First-principles data

With HISS, we obtain for WPt2 (Immm) a volume of 14.9 Å³ per atom.
With PET-MAD-S 1.6 (machine-learned potential), we obtain for In2TaTi3 (P4/mmm, no. 123) an elastic constant C44 of 60.35 GPa, a Poisson's ratio (Hill average) of 0.365, a longitudinal speed of sound in a polycrystal of 4.087 km/s, a transverse speed of sound in a polycrystal of 1.882 km/s and an elastic Debye temperature of 238.4 K.
With r²SCAN-L, we obtain for CuLi2 (P4/mmm, no. 123) (on the lattice of Ag2Cu) a calculated band gap of 0.00 eV.
With DFT-LDA, we obtain for CaRbCsFI3 (Imm2, no. 44) a formation energy of -2.31 eV per atom.